Calculated properties

compound	case	theory	remark	ΔEB(Ga 2p) with respect to the pristine-film Ga average [eV]
non-crystalline In-Ga oxide of metal composition In:Ga = 1:1	Ga atom (with a share of the trapped electrons; neighbours O at 1.89, 1.92 and 1.94 Å; nearest metal In at 2.60 Å; 1.66 Å from the defect) at an O vacancy with one H 2.1 Å away (charge -1; as H on metal; the missing O was bonded to 3 Ga; the metals nearest to the vacant site are Ga at 1.7 Å, In at 1.7 Å, Ga at 2.7 Å, Ga at 3.3 Å and Ga at 3.4 Å)	LAK ΔSCF on r2SCAN geometries	not checked against measurements; a learned potential made the glass; metals trap two of the electrons, and in HSE06 such forms are almost never as stable as charge +1; includes a lasting rearrangement of the glass; without the cell's charged background, about 0.2 eV higher per unit of positive charge	-0.11
non-crystalline Ga-Zn oxide of metal composition Ga:Zn = 5:1	Ga atom (with a share of the trapped electrons; neighbours O at 1.90, 1.90 and 1.96 Å; nearest metal Ga at 2.64 Å; 1.52 Å from the defect) at an O vacancy (charge 0; the missing O was bonded to 3 Ga; nearest metals Ga at 1.5 Å, Ga at 1.8 Å, Ga at 2.4 Å, Zn at 3.2 Å and Ga at 3.5 Å)	r2SCAN ΔSCF	not checked against measurements; a learned potential made the glass	-0.26